Computed values

| Formula | Symmetry | Case | Functional | Remark | Result | experimental value |
|---|---|---|---|---|---|---|
| orthorhombic SrYCuS3 | Cmcm, #63 | point defect Cd_Y, 1 in every 6 substituted | DFT-HSE06 | - | calculated maximum bandgap in the neighbourhood of the Fermi energy 2.376 eV; calculated HOMO-LUMO gap 0.000 eV | - |
| tetragonal GaN | P42/mnm, #136 | - | DFT-HSE06 | - | calculated maximum bandgap in the neighbourhood of the Fermi energy 3.192 eV; calculated HOMO-LUMO gap 3.192 eV | GaN (2H, P63mc): band gap 3.4 eV |
| hexagonal LuCuO2 | P63/mmc, #194 | - | DFT-HSE06 | - | calculated maximum bandgap in the neighbourhood of the Fermi energy 3.941 eV; calculated HOMO-LUMO gap 3.941 eV | - |
| triclinic H4CdCN2OCl2 | P-1, #2 | point defect P_O, 1 in every 4 substituted | r2SCAN+D3(BJ) | doubtful | calculated maximum bandgap in the neighbourhood of the Fermi energy 1.472 eV | - |